Calculated properties

We ran r2SCAN+rVV10 on a top Si atom (originally bonded to 4 O) carrying 3 CH3COO (the surface has 3 H on its O atoms) on amorphous SiO2 with a free OH coverage of 1.4 per nm² (surface area of 1.45 nm² per cell) (remark: a state may be metastable; another Si also takes a fifth neighbour, which the equation doesn't show; one patch of a glass that a learned potential made; the site is in a strained three-membered ring; the surface is metastable, as it has a lower form) and found that its outward displacement of the Si atom is 0.89 Å. When the point defect Ba_C in zincblende SiC (in the q = +4 charge state) is calculated with HSE06 (partly with r2SCAN force constants) + T-matrix (remark: not checked against measurements; the defect's scattering is probably a little low; a charged defect's resonance can depend on the cell's size; from a small supercell, whose images affect the defect strongly), the lowest resonant phonon-scattering frequency (sharp or broad, from the scattering phase shifts) is 2.2 THz. When the point defect Li_In in ordered In0.125Al0.875N (Cm) (atomically ordered alloy) is calculated with HSE06 (remark: a charge may not be stable; the host's gap may be too narrow), the transition level above valence band (+4/+1) is 0.07 eV and the transition level below conduction band (+4/+1) is 4.47 eV. When a C atom (bonded to 3 H and C) of intact adsorbed (1,3-cyclohexadiene)(methylcyclopentadienyl)iridium on Ir(111), with a quarter layer of O in fcc hollows (2×2) (coverage 0.98 per nm²) is calculated with r2SCAN on r2SCAN+rVV10 geometries (remark: partly dissociated, with a bond stretched by over 18%; a bond of the surface opens), the adsorbate's gain of Bader electrons with the core hole (which overstates the charge transfer) is 0.67. We ran HISS on the point defect O_F in fluorite CaF2 (M_tot = 1 μ_B at q = +2, M_tot = 0 μ_B at q = +1) and found that its mass-weighted displacement ΔQ between the charge states (+2/+1) is 4.01 amu^½ Å and its largest displacement of an atom between the charge states (+2/+1) is 0.33 Å. We ran PBEsol ΔSCF on r2SCAN geometries on C on Al's site next to La on Al's site in α-Al2O3 (R-3c) (charge +1, atom: C with 3 O at 1.29 to 1.30 Å and 1 La at 3.26 Å, part of the defect) (remark: such values missed their lab check; less sure, as charge may have moved towards the hole) and found that its core-level C 1s binding-energy shift (relative to C on Al's site at charge +1) is -0.13 eV. We ran r2SCAN+rVV10 on the Pd(001)/PbTiO3(001)/SrRuO3(001) capacitor, listed top to bottom, with SrO-ended SrRuO3 and tetragonal P4mm PbTiO3, in short circuit (17 cation planes thick, ending in TiO2, cubic perovskite SrRuO3 and fcc Pd strained to fit the film, abrupt single-domain model, polarized toward the top interface, at the interface that the polarization points away from) (remark: not checked against measurements) and found that its distance from the film's outermost cations to the electrode's first plane is 2.01 Å, its buckling of the electrode's first plane is 0.16 Å, its Bader charge of the nearer half of the electrode is 2.15 e/nm², its mean Bader charge of the film's outermost O is -1.29 e and its greatest height of the film's O beyond its outermost cations is 0.17 Å. When the point defect Br_i in tantalum nitride (TaN) (P-6m2) (most stable site: Br substituting for N with the N atom pushed out, Br with 6 N and 6 Ta neighbours, N atoms relaxed off their lattice sites, HBr as Br source, H2 released) is calculated with PBEsol on rescaled r2SCAN geometries (remark: not checked against measurements; the small cell strains the interstitial, raising its energy), the solution energy (without zero-point energy) is 11.89 eV and the solution energy (with zero-point energy from r2SCAN) is 11.92 eV. When Zn on Zr's site in monoclinic ZrO2 (P21/c) (charge -1, spin 1/2, about C1 symmetry, nucleus: Zr with 7 O at 2.02 to 2.33 Å, 4.67 Å from the atom with the most spin) is calculated with HSE06 (remark: this charge is never the stable one; the isotropic part is numerically unsure by about 3 MHz; the isotropic part lacks core polarization), the principal ⁹¹Zr hyperfine value (smallest in size) is -5.95 MHz, the principal ⁹¹Zr hyperfine value (middle in size) is -6.04 MHz and the principal ⁹¹Zr hyperfine value (largest in size) is -9.51 MHz. We ran HSE06 on 2 H at a regular As–As bond near the interface of Al2O3 on GaAs(001) with an As-terminated surface (top interface Al2O3/GaAs(001) with As termination, no. 1, 1.0 Å on the GaAs side) (remark: one site in one model; not checked against measurements) and found that its binding energy (positive if bound) relative to 2 free H atoms (charge 0 before and after) is 4.37 eV, its binding energy (positive if bound) relative to 2 free H atoms (Fermi level at the VBM of GaAs) is 4.37 eV, its binding energy (positive if bound) relative to 2 free H atoms (Fermi level at mid-gap of GaAs) is 4.37 eV and its binding energy (positive if bound) relative to 2 free H atoms (Fermi level at the CBM of GaAs) is 4.37 eV. When an O atom (bonded to 3 In and 1 Zn; 3.76 Å from the defect) at an O vacancy holding two H (charge 0; as two H on metals; the missing O was bonded to 3 In; nearest metals In at 1.8 Å, In at 2.3 Å, In at 2.4 Å, In at 3.1 Å and In at 3.3 Å) in amorphous In-Zn oxide (In:Zn = 5:1) is calculated with r2SCAN (remark: not checked against measurements; a learned potential made the glass; with the core hole its sign may differ), the initial-state O 1s binding-energy shift (relative to its element's mean in the defect-free film) is 0.31 eV and the initial-state O 1s binding-energy shift (relative to the same atom without the defect) is 0.19 eV. We ran LAK on r2SCAN geometries on 4H-SiC (P63mc) with a substitutional Ti concentration of 1.3×10²¹/cm³ (2.78% of C lattice sites) (periodically repeated neutral dopants, k site coordinated by 4 Si, r2SCAN lattice constants of the pristine host, site symmetry m, no SOC) (remark: not checked against measurements; the conduction band edge is ill-defined) and found that its shift on doping of the lowest level into which the conduction band edge splits is -1.141 eV, its spectral weight of the lowest level into which the conduction band edge splits is 11 %, its shift on doping of the second-lowest level into which the conduction band edge splits is -0.122 eV, its spectral weight of the second-lowest level into which the conduction band edge splits is 34 %, its shift on doping of the third-lowest level into which the conduction band edge splits is 0.061 eV and its spectral weight of the third-lowest level into which the conduction band edge splits is 12 %. When gaseous TeO(OH) (name: hydroxooxotellurium) is calculated with binary-encounter-Bethe (BEB) theory on Hartree-Fock orbitals with an ωB97M-V threshold (remark: this method missed its lab check), the peak total electron-impact ionization cross section is 7.18 Å². We ran r2SCAN on a Si dangling bond with three N back-bonds plus an added H atom near the interface between Si3N4 and the polar faces of Al0.25Ga0.75N (interface 2, Al0.25Ga0.75N (000-1) (N face)/amorphous Si3N4, d = 1.0 Å into the Si3N4) (remark: one site in one model; a lower structure may be missing; not checked against measurements) and found that its binding energy (positive if bound) relative to a free H atom (Fermi level at mid-gap of Al0.25Ga0.75N) is 2.86 eV and its binding energy (positive if bound) relative to a free H atom (Fermi level at the CBM of Al0.25Ga0.75N) is 3.95 eV. We ran transition-state theory on r2SCAN+rVV10 on the reaction Al-O + CH3OH → Al-OCH3 + H-O of one molecule with one Al-O bond in amorphous-phase LaAlO3 (attack on Al with 4 O ligands, at one bond of length 1.72 Å selected for a low TS, leaving O attached to 1 Al and 2 La at 103° and 143° relative to the bond) (remark: not checked against measurements; a learned potential made the glass; other bonds change too; may be several orders of magnitude too high; the search is unsure in glasses with a metal; includes the molecule's move from another atom, where it may react more easily; rough, as the saddle's unstable mode wasn't resolved; the attacked bond doesn't fully break; a higher saddle may lie on the way; no tunnelling or back reaction) and found that its log10 of the rate constant in s⁻¹ (once the molecule is beside the bond, 25 °C) is 4.5. When a free-standing 0.87 nm diameter [110] nanowire of Ni (Fm-3m) (14 atoms per unit cell, T = 300 K, transport along the wire axis, projected onto atomic spheres) is calculated with PBEsol, the share of the ballistic conductance (on the undercoordinated atoms) is 74.0 %. When an O atom (neighbours Ga at 1.79 Å (which has 4 O), Ga at 1.92 Å (4 O), In at 2.10 Å (6 O); 3.71 Å from the defect) at an O vacancy holding one H (charge -1; as H on metal; the missing O was bonded to 1 In and 2 Ga; nearest metals Ga at 1.9 Å, Ga at 1.9 Å, Zn at 3.0 Å, Ga at 3.1 Å and Ga at 3.2 Å) in amorphous In-Ga-Zn oxide (In:Ga:Zn = 1:2:1) is calculated with r2SCAN (remark: such values missed their lab check; a learned potential made the glass; it may ionize in a larger cell; metals trap two of the electrons, and in HSE06 such forms are almost never as stable as charge +1; includes a lasting rearrangement of the glass), the quadrupole coupling C_Q of ¹⁷O is 4.18 MHz and the field-gradient asymmetry η is 0.51. When interstitial Si near the interface of Si4O5N2 on Si(001) (1.2 Å into the Si from interface 1, bonded to 1 N + 1 O + 1 Si at charge +2, bonded to 1 N + 3 Si at charge 0) is calculated with TASK (remark: one site in one model; the same calculation in HSE06 missed its lab check), the effective correlation energy U (charge +1) is 0.15 eV. We ran HSE06 on V_Si near the interface of HfO2-capped SiO2 on Si(110) (0.8 Å into the Si from interface 1, the upper (110) face of Si against SiO2, at a site bonded to 1 O + 3 Si) (remark: one site in one model; one charge is only metastable; includes a wider rearrangement of the stack; this method missed its lab check) and found that its vertical level above valence band of Si (charge +2 to +1) is 0.11 eV, its relaxation energy after the vertical transition (charge +2 to +1) is 0.22 eV and its mass-weighted displacement ΔQ between the charge states (+2/+1) is 2.9 amu^½ Å. We ran HSE06 ΔSCF on r2SCAN+rVV10 geometries on a C atom (in C6H14N; bonded to 3 H and C; one of 4 alike) of the adsorbed product of the step SiH3(NiPr2) → SiH3* + NiPr2* on clean Ge(100)-p(2×2) with buckled dimers (coverage = 0.78/nm2) (remark: not checked against measurements; the product may have lower forms) and found that its core-level C 1s binding-energy shift (relative to C bonded to 3 H and C in gaseous SiH3(NiPr2)) is -1.11 eV. We ran PBEsol on a single manganese adatom at an A-type step, with its square microfacet, on Ti(0001) (remark: the same calculation in r2SCAN+rVV10 missed its lab check on metal adatoms; functionals disagree on its spin; one such structure, met by chance) and found that its adsorption energy from the free atom, once it has entered or rearranged the surface is -4.560 eV. When the point defect Pt_In in indium phosphide (InP) (charge +1, spin 1, about Cs symmetry, nucleus: P with 1 Pt at 2.35 Å and 3 In at 2.59 to 2.63 Å, 2.35 Å from the atom with the most spin, mean of 2 alike) is calculated with r2SCAN on HSE06 geometries (remark: the ground state is unsure; the isotropic part lacks core polarization), the isotropic ³¹P hyperfine coupling a is 91.9 MHz and the axial ³¹P hyperfine coupling b (A∥ = a + 2b) is 23.5 MHz. We ran LC-ωPBE-D3(BJ)/SMD//B3LYP-D4 on the aqueous cleavage of the Ge-Ge bond of GeH2(OH)-GeH3 (a cluster model of germanium) by NH2O⁻ (3 further explicit waters, etchant at 1 mol/L, associative path) (remark: this method missed its lab check) and found that its Gibbs energy of the reactant complex relative to the separated reactants (25 °C) is 7.3 kJ/mol, its Gibbs energy of the first intermediate relative to the separated reactants (adduct, 25 °C) is 12.2 kJ/mol, its Gibbs energy of the second transition state relative to the separated reactants (Ge-Ge breaks, 25 °C) is 80.2 kJ/mol, its Gibbs energy of the second intermediate relative to the separated reactants (with the bond broken and a new group on the center, 25 °C) is 63.2 kJ/mol, its Gibbs energy of the third transition state relative to the separated reactants (H transfer, 25 °C) is 86.7 kJ/mol and its Gibbs energy of the product complex relative to the separated reactants (25 °C) is 9.3 kJ/mol. We ran r2SCAN on HSE06 geometries on a Si_Hf-H_i pair in hafnium oxide (HfO2) (Pca2_1) (charge 0, spin 1/2, about C1 symmetry, nucleus: Hf with 7 O at 2.09 to 2.28 Å, 3.29 Å from the atom with the most spin) (remark: this charge is never the stable one; the electron may be partly the host's own) and found that its net spin on the atom (in its Voronoi cell) is 0.004 electrons.